Simulation summary

| Compound | Space group | Case | Functional | Result |
|---|---|---|---|---|
| Al$_6$N$_2$P$_3$As | Cm, #8 | - | DFT-r2SCAN | avg. 1NN shell distance (Al site) 2.099 angstrom |
| Ca$_2$ZnNSb | P2$_1$/m, #11 | (100) plane strained biaxially by +1% | SCAN0 | computed band-gap energy 1.75 eV |
| ReSSe | Cm | - | rev-vdW-DF2 | bulk modulus B 50 GPa |
| RhGa$_2$Al$_6$ | P$\bar{6}$2m, #189 | - | DFT (LDA) | average DOS within approximately ±0.2 eV of the Fermi level 0.271 states/eV per atom |